r²SCAN+rVV10 gives the etch step (*O)2SiF2 + H2O(g) + H2O(g) → (*O)SiF2(OH) + *OH + H2O(g) (H2O breaking the Si-O back bond, with a second H2O as the proton's relay; once the site has reacted with 1 HF) on amorphous SiO2 surface bearing 4.1 OH per square nanometer (Si site, starting coordination 2 F (1.57, 1.58 Å) + 2 O (1.60, 1.61 Å), rupture of the 1.61 Å bond, lateral cell area 1.45 nm²) (remark: one patch of a glass that a learned potential made; one site of one small amorphous model; the surface is metastable, as it has a lower form) a TS imaginary frequency (lower bound) of 329 1/cm.